DFT results

Q: What does PBE give for PtPdSi2 (space group Pmc21) (+1.5% uniaxial strain along [010], other dimensions held)?
A: The electronic DOS in a window of about ±0.2 eV centered on the Fermi energy is 0.258 states/eV per atom, the ΔE vs. the undeformed cell is 2.596 meV/atom and the axial stress under uniaxial loading (tensile positive) is 3.678 GPa.